| crystal | symmetry | case | theory | remark | result |
|---|---|---|---|---|---|
| TaNbN2 | Pm | (102) surface | r2SCAN | - | surface energy 3.0 J/m² |
| BiSn2Na5 | P4/mmm | - | r²SCAN+rVV10 | - | mass density 4.43 g cm⁻³; formation energy with respect to competing phases 102 meV per atom; cohesive energy 2.18 eV per atom; density of states at the Fermi level 0.32 per eV per atom |
| Y2ThRu6 | C2/m | - | r2SCAN | - | mass density 10.42 g cm⁻³; cohesive energy 6.07 eV per atom; density of states at the Fermi level 0.777 per eV per atom |
| InGa4AlN6 | Pmm2 | - | r2SCAN | - | net magnetization 0.0 μB per atom |
| Nb2O3F3 | P2 | - | HSE06 | the magnetic order is undecided | highest magnetic moment on any atom 0.37 Bohr magnetons; magnetization 0.00 T; ferromagnetic stabilization energy relative to the lowest competing magnetic order -16 meV per magnetic atom |
| chalcopyrite-type BeSiP2 | - | temperature: 300 | Boltzmann equation in PET-MAD, on a structure that the potential relaxed and DFT didn't | - | proportion of lattice thermal conductivity due to interband phonon tunnelling at 300 K (Boltzmann transport, machine-learned interatomic potential) 0.39 %; four-phonon scattering fraction for heat-carrying phonons at 300 K (BTE, MLIP) 6.0 %; cutoff MFP giving half of the total lattice thermal conductivity at 300 K by the BTE with a machine-learned force field 637.3 nm; lattice contribution to the a-axis thermal conductivity at 300 K (MLFF + BTE) 130.22 W/m-K; phononic thermal conductivity κ_ph parallel to the crystallographic b axis at 300 K from the BTE with a machine learning potential (MLP) 130.22 W/m-K; MLIP-based BTE lattice thermal conductivity along c at 300 K 120.56 W/m-K |
| Al2Mg2B6O | R-3m | - | r2SCAN | - | net magnetization 0.0 μB per atom |
| Ga4Sb3As | P-43m | (100) surface | r²SCAN+rVV10 | - | surface energy 0.9 J/m² |